Simulation summary

Calculations on RbNiIO6 (No. 149) with r2SCAN yield a bandgap (r2SCAN, SOC not included) of 1.76 eV.